We ran PBEsol with a finer k-mesh on r²SCAN+rVV10 geometries on a wurtzite-type Al<sub>0.67</sub>Sc<sub>0.33</sub>N(0001) capacitor with Ti-terminated TiN(111) electrodes at zero bias (8 cation planes thick, ordered alloy with zigzag chains of the rarer cation, rock-salt TiN strained to fit the film, abrupt single-domain model, polarized from bottom to top, with one added N atom in the top electrode, one per 55 Å², neutral cell) (remark: not checked against measurements; the electrode is strained by up to 5.6%) and found that its formation energy of the added N (relative to N2 at 0 K, uncorrected) is 5.12 eV.